DFT results

RPBE ΔSCF on r2SCAN+rVV10 geometries gives an As atom (bonded to 4 W of the surface) of reacted AsH3 (split into As (on W) and 3 × H (on W)) on bare W(110) (coverage 0.88 per nm²) (remark: not checked against measurements; other products may be lower) a core-level As 3d5/2 binding-energy shift (relative to As bonded to 3 H in gaseous AsH3, after adding the adsorbate-free surface's work function) of -3.89 eV. r2SCAN ΔSCF on r2SCAN+rVV10 geometries gives an As atom (bonded to 3 H, and to Ti of the surface) of intact adsorbed AsH3 on bare, unpassivated (001) surface of the C54 polymorph of TiSi2 (coverage 0.64 per nm²) (remark: not checked against measurements; the thin slab distorts; the surface is metastable, as it has a lower form; at best metastable, as a reacted form is lower) a core-level As 3d5/2 binding-energy shift (relative to As bonded to 3 H in gaseous AsH3, after adding the adsorbate-free surface's work function) of -2.17 eV, an initial-state part of the As 3d5/2 shift (relative to As bonded to 3 H in gaseous AsH3, after adding the adsorbate-free surface's work function) of 0.92 eV and a final-state (screening) part of the As 3d5/2 shift (relative to As bonded to 3 H in gaseous AsH3, after adding the adsorbate-free surface's work function) of -3.09 eV. PBEsol ΔSCF on r2SCAN+rVV10 geometries gives a surface As atom (bonded to 3 Ga, and to Ga of the adsorbate; 0.2 Å below the adsorbate-free surface's top heavy atom) beside reacted GaMe3 (split into C2H6Ga (on As) and CH3 (on Ga)) on clean GaAs(110) surface (coverage 0.74 per nm²) (remark: its lab check passed, but had no case like this; other products may be lower) a core-level As 3d5/2 binding-energy shift (relative to the substrate's own line) of 0.17 eV. PBEsol ΔSCF on r2SCAN+rVV10 geometries predicts that an As atom (bonded to 3 H, and to Hf of the surface) of intact adsorbed AsH3 on hydroxylated m-HfO2(-111) with terminal and bridging OH coverages of 2.3 and 2.3 nm⁻² (coverage 0.76 per nm²) (remark: not checked against measurements) has a core-level As 3d5/2 binding-energy shift (relative to As bonded to 3 H in gaseous AsH3) of -0.88 eV. PBEsol ΔSCF on r2SCAN+rVV10 geometries predicts that an As atom (in AsH; bonded to H, and to 3 Mo of the surface) of reacted AsH3 (split into AsH (on Mo) and 2 × H (on Mo)) on (110) surface of molybdenum with a 2×1 superstructure of oxygen in threefold hollows at half-monolayer coverage (coverage 0.89 per nm²) (remark: not checked against measurements; other products may be lower) has a core-level As 3d5/2 binding-energy shift (relative to As bonded to 3 H in gaseous AsH3, after adding the adsorbate-free surface's work function) of -3.27 eV. RPBE ΔSCF on r2SCAN+rVV10 geometries predicts that an As atom (bonded to 3 O) of gaseous triethoxyarsine (As(OEt)3) (isolated molecule) (remark: its lab check passed, but lacked some of these elements) has a core-level As 3d5/2 binding-energy shift (relative to As bonded to 3 H in gaseous AsH3) of 0.37 eV. r2SCAN ΔSCF on r2SCAN+rVV10 geometries predicts that an As atom (bonded to 3 H, and to Ir of the surface) of intact adsorbed AsH3 on Ir(111) with one fcc-bound O atom per four top-layer Ir atoms (2×2 periodicity) (coverage 0.98 per nm²) (remark: not checked against measurements) has a core-level As 3d5/2 binding-energy shift (relative to As bonded to 3 H in gaseous AsH3, after adding the adsorbate-free surface's work function) of -0.75 eV, an initial-state part of the As 3d5/2 shift (relative to As bonded to 3 H in gaseous AsH3, after adding the adsorbate-free surface's work function) of 2.38 eV and a final-state (screening) part of the As 3d5/2 shift (relative to As bonded to 3 H in gaseous AsH3, after adding the adsorbate-free surface's work function) of -3.13 eV. RPBE ΔSCF on r2SCAN+rVV10 geometries predicts that an As atom (bonded to 3 H, and to Ru of the surface) of intact adsorbed AsH3 on Ru(0001)-(2×2) with 0.25 ML of O in hcp sites (coverage 0.99 per nm²) (remark: not checked against measurements; at best metastable, as a reacted form is lower) has a core-level As 3d5/2 binding-energy shift (relative to As bonded to 3 H in gaseous AsH3, after adding the adsorbate-free surface's work function) of -1.53 eV. RPBE ΔSCF on r2SCAN+rVV10 geometries predicts that an As atom (bonded to 3 H, and to Ni of the surface) of intact adsorbed AsH3 on bare NiSi(010), in the setting Pnma, whose b is the shortest axis (coverage 0.89 per nm²) (remark: not checked against measurements; the thin slab distorts; the surface is metastable, as it has a lower form; at best metastable, as a reacted form is lower) has a core-level As 3d5/2 binding-energy shift (relative to As bonded to 3 H in gaseous AsH3, after adding the adsorbate-free surface's work function) of -1.75 eV.